DFT results

zinc(II) selenide, slab model of the (10-10) surface, about 10 Å thick, with oxygen in place of the outermost selenium
functional: PBE0@PBE
conduction band minimum below the vacuum level: 3.96 eV

W2Se3Te (C2/m, no. 12), two-dimensional crystal, 1L
functional: HSE06@PBE
remark: doubtful
conduction band minimum below the vacuum level: 2.96 eV

palladium ditelluride, slab model of the (10-10) surface, about 11 Å thick, with chlorine in place of the outermost tellurium
functional: DFT (PBE)
DOS near EF (about ±0.2 eV): 0.329 states/eV per atom

In2SeS (P3m1), sheet, 1 layer
functional: PBE+D3(BJ)
conduction-band effective mass: 0.22 m_0

YAg4In (F-43m, no. 216), point defect V_In^{×}, 24-site supercell
functional: DFT-LDA
remark: doubtful
DOS near EF (about ±0.4 eV): 0.388 states/eV per atom

Mg3Al2N4 (C2/c, no. 15), point defect Na_Mg (12-fold site), doped with 8.33% sodium
functional: DFT (PBE)
remark: doubtful: the moment doesn't fit the electron count, so bands are partly filled on this k-mesh
computed width of the largest electronic gap close to EF: 2.664 eV
computed gap between the highest occupied and lowest unoccupied levels: 0.000 eV

barium diselenide (C2/c, no. 15), (0 1 0)-oriented surface, film 4.8 angstroms in thickness
functional: r2SCAN+D3(BJ)
E_vac − E_VBM: 5.50 eV

Ta2NbAl9 (C2/m, no. 12)
functional: DFT (PBE)
DOS near EF (about ±0.4 eV): 0.164 states/eV per atom

Y3HoN4 (Pm-3m, no. 221)
functional: AM05+U
remark: doubtful: it includes the strain energy of another functional's geometry
HoN–YN mixing energy (Fm-3m endmembers as reference): 202.1 meV/atom

2H-molybdenum disulphide (P63/mmc, no. 194), point defect Fe_Mo, 1 in every 8 substituted
functional: PBE+D3(BJ)
ΔE_sub: 2.83 eV

Lu2IrAgBi2 (R3m, no. 160)
functional: DFT (PBEsol)
DOS near EF (about ±0.4 eV): 0.161 states/eV per atom

ScAlN2 (C2/m, no. 12), point defect V_Al^{×}, 36-atom supercell under +1% (11-20) biaxial strain ({110} of the parent cubic lattice), pure-element chemical potentials
functional: DFT-LDA
remark: doubtful: it includes the strain energy of another functional's geometry
energy of formation: 8.12 eV

ZrBeSi (P63/mmc), Ge substituting for Si, 1 in 8
functional: DFT (PBEsol)
unit cell dimension a: 3.726 Å
cell parameter along the c axis: 7.142 Å
average distance from the impurity site to the 3 nearest atoms: 2.170 Å
volume change per atom: 0.460 %

HfTaSi2 (R-3m, no. 166), point defect V_Ta^{×}, 28-site supercell
functional: DFT (PBEsol)
average outward breathing displacement of the defect's nearest neighbours: -0.288 Å
largest displacement of a host atom: 0.291 Å

R8 germanium, (11-20)-oriented surface, d_slab = 7.5 Å, hydrogen termination
functional: DFT (PBE)
conduction band minimum below the vacuum level: 3.69 eV

AgCuO2 (C2/m, no. 12), (0 1 0)-oriented surface, film 4.2 angstroms in thickness
functional: DFT-LDA
DOS near EF (about ±0.2 eV): 1.145 states/eV per atom

HfPtSe2Te2 (P3m1, no. 156), point defect Bi_Te (next to 3 Pt), 1 in every 8 substituted
functional: rVV10
DOS near EF (about ±0.4 eV): 0.364 states/eV per atom

zirconium titanate, slab model of the (100) surface, about 10 Å thick, with sulfur in place of the outermost oxygen
functional: DFT (r2SCAN)
conduction band minimum below the vacuum level: 4.76 eV

wurtzite CdS (P63mc), (10-10) surface, 10.7 Å film
functional: DFT (PBE)
computed energy band gap: 1.53 eV
lab value: bulk CdS (greenockite, P63mc): band gap 2.4 eV

Al5P4As (I-4), neutral As vacancy, 40-atom cell, from the pure elements
functional: DFT (PBE)
energy of formation: 4.23 eV

InAlNSb (R3m, no. 160)
functional: PET-MAD-S 1.6 (machine-learned potential)
elastic stiffness coefficient c44: 23.72 GPa
Poisson's ratio from the Hill-averaged bulk and shear moduli: 0.332
longitudinal acoustic velocity (polycrystalline average): 4.395 km/s
S-wave velocity of the polycrystalline material: 2.204 km/s
elastic Debye temperature θD: 264.3 K

C (Ia-3)
functional: DFT (r2SCAN)
ρ: 3.567 g cm⁻³
mean NN distance: 1.450 Å
unit cell dimension a: 4.473 Å
average distance from C to its 4 nearest neighbors: 1.585 Å
lab value: C (graphite, P63/mmc): density 2.25 g/cm³ (fibre)

hexagonal Laves phase Be2Mo, point defect Mo_Be^{×} (site 1 of 2), 36-site supercell
functional: DFT (PBEsol)
DOS near EF (about ±0.4 eV): 0.311 states/eV per atom

WMoTe4 (Pmn21, no. 31)
functional: optB88-vdW
DOS near EF (about ±0.4 eV): 0.332 states/eV per atom